{"compound": "WCrRh6", "space_group": "No. 123", "method": "DFT-r2SCAN", "unscreened plasma energy of the conduction electrons [eV]": 5.69, "lowest unscreened intraband plasma energy over electric-field directions [eV]": 5.57, "ħω of the lowest plasmon [eV]": 9.59, "Q_LSP (−ε′/ε″) at 633 nm": 0.09, "solar energy absorption of an opaque layer [%]": 30, "luminous transmittance of a 10 nm thick film [%]": 9}
{"compound": "Mg6Pd2Ga", "space_group": "No. 71", "method": "DFT-r2SCAN", "unscreened plasma energy of the conduction electrons [eV]": 4.56, "lowest unscreened intraband plasma energy over electric-field directions [eV]": 4.25, "ħω of the lowest plasmon [eV]": 10.60, "Q_LSP (−ε′/ε″) at 633 nm": 1.4, "solar energy absorption of an opaque layer [%]": 21, "luminous transmittance of a 10 nm thick film [%]": 27}
{"compound": "Ti3CBi", "space_group": "No. 63", "method": "DFT-r2SCAN", "unscreened plasma energy of the conduction electrons [eV]": 2.97, "lowest unscreened intraband plasma energy over electric-field directions [eV]": 1.79, "solar energy absorption of an opaque layer [%]": 48, "luminous transmittance of a 10 nm thick film [%]": 31, "average imaginary part of the interband relative permittivity (800–2500 nm)": 34}
{"compound": "Sc4Sb2TeSe", "space_group": "No. 10", "method": "DFT-r2SCAN", "unscreened plasma energy of the conduction electrons [eV]": 3.96, "lowest unscreened intraband plasma energy over electric-field directions [eV]": 3.86, "ħω of the lowest plasmon [eV]": 16.50, "solar energy absorption of an opaque layer [%]": 59, "luminous transmittance of a 10 nm thick film [%]": 43, "spectral width of the hyperbolic regime [eV]": 0.00}
{"compound": "Ti5Sn3O", "space_group": "P63/mcm", "method": "DFT-r2SCAN", "unscreened plasma energy of the conduction electrons [eV]": 2.38, "lowest unscreened intraband plasma energy over electric-field directions [eV]": 1.72, "ħω of the lowest plasmon [eV]": 16.06, "solar energy absorption of an opaque layer [%]": 47, "luminous transmittance of a 10 nm thick film [%]": 26, "spectral width of the hyperbolic regime [eV]": 0.00}
{"compound": "Sr2Ag4ZnAl3", "space_group": "No. 115", "method": "DFT-r2SCAN", "unscreened plasma energy of the conduction electrons [eV]": 5.17, "lowest unscreened intraband plasma energy over electric-field directions [eV]": 4.73, "ħω of the lowest plasmon [eV]": 9.51, "Q_LSP (−ε′/ε″) at 633 nm": 1.0, "solar energy absorption of an opaque layer [%]": 26, "luminous transmittance of a 10 nm thick film [%]": 33}
{"compound": "Ba4HfNb9O18", "space_group": "No. 123", "method": "DFT-r2SCAN", "unscreened plasma energy of the conduction electrons [eV]": 2.61, "lowest unscreened intraband plasma energy over electric-field directions [eV]": 0.48, "ħω of the lowest plasmon [eV]": 13.33, "solar energy absorption of an opaque layer [%]": 65, "luminous transmittance of a 10 nm thick film [%]": 47, "spectral width of the hyperbolic regime [eV]": 0.36}
{"compound": "In2Ga2Sn", "space_group": "P4/mbm", "method": "DFT-r2SCAN", "unscreened plasma energy of the conduction electrons [eV]": 7.74, "lowest unscreened intraband plasma energy over electric-field directions [eV]": 6.96, "ħω of the lowest plasmon [eV]": 12.29, "Q_LSP (−ε′/ε″) at 633 nm": 1.8, "solar energy absorption of an opaque layer [%]": 12, "luminous transmittance of a 10 nm thick film [%]": 11}
{"compound": "Au6GaGe2", "space_group": "No. 12", "method": "DFT-r2SCAN", "unscreened plasma energy of the conduction electrons [eV]": 5.88, "lowest unscreened intraband plasma energy over electric-field directions [eV]": 5.00, "ħω of the lowest plasmon [eV]": 10.15, "Q_LSP (−ε′/ε″) at 633 nm": 1.0, "solar energy absorption of an opaque layer [%]": 25, "luminous transmittance of a 10 nm thick film [%]": 24}
{"compound": "Ti2Ta2NbC5", "space_group": "R3m", "method": "DFT-r2SCAN", "unscreened plasma energy of the conduction electrons [eV]": 5.59, "lowest unscreened intraband plasma energy over electric-field directions [eV]": 5.44, "ħω of the lowest plasmon [eV]": 23.19, "solar energy absorption of an opaque layer [%]": 44, "luminous transmittance of a 10 nm thick film [%]": 42, "spectral width of the hyperbolic regime [eV]": 0.00}
{"compound": "Y2Pt", "space_group": "Pnma", "method": "DFT-r2SCAN", "unscreened plasma energy of the conduction electrons [eV]": 2.51, "lowest unscreened intraband plasma energy over electric-field directions [eV]": 1.81, "ħω of the lowest plasmon [eV]": 12.79, "solar energy absorption of an opaque layer [%]": 49, "luminous transmittance of a 10 nm thick film [%]": 30, "spectral width of the hyperbolic regime [eV]": 0.00}
{"compound": "TaWCrMn", "space_group": "No. 216", "method": "DFT-r2SCAN", "unscreened plasma energy of the conduction electrons [eV]": 3.54, "ħω of the lowest plasmon [eV]": 23.88, "solar energy absorption of an opaque layer [%]": 38, "luminous transmittance of a 10 nm thick film [%]": 11, "average imaginary part of the interband relative permittivity (800–2500 nm)": 39}
{"compound": "MgAg3Au2", "space_group": "R32", "method": "DFT-r2SCAN", "unscreened plasma energy of the conduction electrons [eV]": 7.31, "Q_LSP (−ε′/ε″) at 633 nm": 2.7, "solar energy absorption of an opaque layer [%]": 17, "luminous transmittance of a 10 nm thick film [%]": 41, "spectral width of the hyperbolic regime [eV]": 0.00, "average imaginary part of the interband relative permittivity (800–2500 nm)": 35}
{"compound": "Y3SeS2", "space_group": "No. 164", "method": "DFT-r2SCAN", "unscreened plasma energy of the conduction electrons [eV]": 5.39, "lowest unscreened intraband plasma energy over electric-field directions [eV]": 5.30, "ħω of the lowest plasmon [eV]": 2.97, "above-plasmon transparency window width [eV]": 0.00, "Q_LSP (−ε′/ε″) at 633 nm": 3.0, "solar energy absorption of an opaque layer [%]": 25}
{"compound": "Ca2Pd4As3", "space_group": "No. 119", "method": "DFT-r2SCAN", "unscreened plasma energy of the conduction electrons [eV]": 3.46, "lowest unscreened intraband plasma energy over electric-field directions [eV]": 2.29, "ħω of the lowest plasmon [eV]": 14.04, "Q_LSP (−ε′/ε″) at 633 nm": 0.20, "solar energy absorption of an opaque layer [%]": 48, "luminous transmittance of a 10 nm thick film [%]": 36}
{"compound": "Zn3Al9S16", "space_group": "No. 160", "method": "DFT-r2SCAN", "unscreened plasma energy of the conduction electrons [eV]": 2.17, "lowest unscreened intraband plasma energy over electric-field directions [eV]": 1.76, "ħω of the lowest plasmon [eV]": 1.05, "above-plasmon transparency window width [eV]": 3.40, "solar energy absorption of an opaque layer [%]": 79, "luminous transmittance of a 10 nm thick film [%]": 93}
{"compound": "LaRhHg", "space_group": "No. 63", "method": "DFT-r2SCAN", "unscreened plasma energy of the conduction electrons [eV]": 3.51, "lowest unscreened intraband plasma energy over electric-field directions [eV]": 3.14, "ħω of the lowest plasmon [eV]": 11.16, "Q_LSP (−ε′/ε″) at 633 nm": 0.07, "solar energy absorption of an opaque layer [%]": 42, "luminous transmittance of a 10 nm thick film [%]": 26}
{"compound": "La2Ag3Ga5", "space_group": "No. 72", "method": "DFT-r2SCAN", "unscreened plasma energy of the conduction electrons [eV]": 3.79, "lowest unscreened intraband plasma energy over electric-field directions [eV]": 3.42, "ħω of the lowest plasmon [eV]": 12.55, "Q_LSP (−ε′/ε″) at 633 nm": 0.18, "solar energy absorption of an opaque layer [%]": 39, "luminous transmittance of a 10 nm thick film [%]": 27}
{"compound": "Ca5Cu2Sn", "space_group": "No. 140", "method": "DFT-r2SCAN", "unscreened plasma energy of the conduction electrons [eV]": 1.84, "ħω of the lowest plasmon [eV]": 10.56, "Q_LSP (−ε′/ε″) at 633 nm": 0.40, "solar energy absorption of an opaque layer [%]": 44, "luminous transmittance of a 10 nm thick film [%]": 38, "spectral width of the hyperbolic regime [eV]": 0.00}
{"compound": "Ga2Sn", "space_group": "No. 194", "method": "DFT-r2SCAN", "unscreened plasma energy of the conduction electrons [eV]": 9.78, "lowest unscreened intraband plasma energy over electric-field directions [eV]": 9.26, "ħω of the lowest plasmon [eV]": 13.46, "Q_LSP (−ε′/ε″) at 633 nm": 3.5, "solar energy absorption of an opaque layer [%]": 7, "luminous transmittance of a 10 nm thick film [%]": 9}
{"compound": "Ti3Mo2Au", "space_group": "No. 123", "method": "DFT-r2SCAN", "unscreened plasma energy of the conduction electrons [eV]": 4.50, "lowest unscreened intraband plasma energy over electric-field directions [eV]": 3.46, "ħω of the lowest plasmon [eV]": 11.46, "solar energy absorption of an opaque layer [%]": 37, "luminous transmittance of a 10 nm thick film [%]": 19, "spectral width of the hyperbolic regime [eV]": 0.00}
{"compound": "Ba2PdAu3Zn4", "space_group": "No. 115", "method": "DFT-r2SCAN", "unscreened plasma energy of the conduction electrons [eV]": 4.38, "lowest unscreened intraband plasma energy over electric-field directions [eV]": 3.30, "ħω of the lowest plasmon [eV]": 19.52, "Q_LSP (−ε′/ε″) at 633 nm": 0.71, "solar energy absorption of an opaque layer [%]": 33, "luminous transmittance of a 10 nm thick film [%]": 29}
{"compound": "PdAs2", "space_group": "No. 205", "method": "DFT-r2SCAN", "unscreened plasma energy of the conduction electrons [eV]": 2.04, "ħω of the lowest plasmon [eV]": 20.06, "solar energy absorption of an opaque layer [%]": 42, "luminous transmittance of a 10 nm thick film [%]": 13, "average imaginary part of the interband relative permittivity (800–2500 nm)": 29}
{"compound": "La2Au6In", "space_group": "No. 164", "method": "DFT-r2SCAN", "unscreened plasma energy of the conduction electrons [eV]": 4.35, "lowest unscreened intraband plasma energy over electric-field directions [eV]": 3.98, "ħω of the lowest plasmon [eV]": 10.87, "Q_LSP (−ε′/ε″) at 633 nm": 0.41, "solar energy absorption of an opaque layer [%]": 35, "luminous transmittance of a 10 nm thick film [%]": 29}
{"compound": "SrCaZn2", "space_group": "Fm-3m", "method": "DFT-r2SCAN", "unscreened plasma energy of the conduction electrons [eV]": 5.20, "ħω of the lowest plasmon [eV]": 9.42, "Q_LSP (−ε′/ε″) at 633 nm": 0.44, "solar energy absorption of an opaque layer [%]": 31, "luminous transmittance of a 10 nm thick film [%]": 37, "average imaginary part of the interband relative permittivity (800–2500 nm)": 21}
{"compound": "Ca3LaSe4", "space_group": "No. 65", "method": "r2SCAN+rVV10", "unscreened plasma energy of the conduction electrons [eV]": 3.19, "lowest unscreened intraband plasma energy over electric-field directions [eV]": 2.98, "ħω of the lowest plasmon [eV]": 1.31, "onset of interband transitions [eV]": 1.52, "above-plasmon transparency window width [eV]": 0.21, "solar energy absorption of an opaque layer [%]": 72}
{"compound": "Zr3SnCN", "space_group": "No. 164", "method": "DFT-r2SCAN", "unscreened plasma energy of the conduction electrons [eV]": 3.34, "lowest unscreened intraband plasma energy over electric-field directions [eV]": 2.01, "ħω of the lowest plasmon [eV]": 16.01, "Q_LSP (−ε′/ε″) at 633 nm": 0.08, "solar energy absorption of an opaque layer [%]": 42, "luminous transmittance of a 10 nm thick film [%]": 23}
{"compound": "Rh2ZnSn2", "space_group": "No. 127", "method": "DFT-r2SCAN", "unscreened plasma energy of the conduction electrons [eV]": 3.90, "lowest unscreened intraband plasma energy over electric-field directions [eV]": 3.48, "ħω of the lowest plasmon [eV]": 15.31, "Q_LSP (−ε′/ε″) at 633 nm": 0.02, "solar energy absorption of an opaque layer [%]": 47, "luminous transmittance of a 10 nm thick film [%]": 30}
{"compound": "YScAl", "space_group": "No. 63", "method": "DFT-r2SCAN", "unscreened plasma energy of the conduction electrons [eV]": 3.23, "lowest unscreened intraband plasma energy over electric-field directions [eV]": 2.21, "ħω of the lowest plasmon [eV]": 13.08, "solar energy absorption of an opaque layer [%]": 46, "luminous transmittance of a 10 nm thick film [%]": 22, "spectral width of the hyperbolic regime [eV]": 0.00}
{"compound": "TaNb6Bi", "space_group": "No. 200", "method": "DFT-r2SCAN", "unscreened plasma energy of the conduction electrons [eV]": 2.48, "ħω of the lowest plasmon [eV]": 20.46, "Q_LSP (−ε′/ε″) at 633 nm": 0.11, "solar energy absorption of an opaque layer [%]": 35, "luminous transmittance of a 10 nm thick film [%]": 17, "average imaginary part of the interband relative permittivity (800–2500 nm)": 70}
{"compound": "TiMnRh2", "space_group": "No. 123", "method": "DFT-r2SCAN", "unscreened plasma energy of the conduction electrons [eV]": 2.28, "lowest unscreened intraband plasma energy over electric-field directions [eV]": 1.89, "ħω of the lowest plasmon [eV]": 9.93, "solar energy absorption of an opaque layer [%]": 43, "luminous transmittance of a 10 nm thick film [%]": 19, "spectral width of the hyperbolic regime [eV]": 0.00}
{"compound": "TcRu", "space_group": "No. 187", "method": "DFT-r2SCAN", "unscreened plasma energy of the conduction electrons [eV]": 8.10, "lowest unscreened intraband plasma energy over electric-field directions [eV]": 7.89, "ħω of the lowest plasmon [eV]": 11.07, "solar energy absorption of an opaque layer [%]": 30, "luminous transmittance of a 10 nm thick film [%]": 7, "spectral width of the hyperbolic regime [eV]": 0.00}